Computed values

Q: What does HSE06 give for ZrGeO₄ (zirconium orthogermanate) (Cmmm, No. 65) (pressurized to 4 GPa)?
A: The lattice parameter a is 6.466 Å, the unit cell dimension b is 6.620 Å, the unit-cell edge length c is 3.047 Å, the density ρ is 5.802 g cm⁻³, the mean distance to the closest neighbouring atom is 1.921 Å and the shortest Ge–neighbor distance in the first coordination shell is 1.862 Å.

Task: estimate the HSE06 result for InGaTe (P3m1, No. 156).
Answer: lowest optical phonon frequency at Γ (imaginary shown as negative) 61.69 cm^-1

Task: estimate the r²SCAN result for MnSiAl (P4₂/mmc, No. 131) (remark: doubtful).
Answer: cell volume per atom 14.8 Å3/atom

Task: estimate the M06-SX result for CaMnSn (P4/nmm, No. 129).
Answer: calculated energy band gap 0.48 eV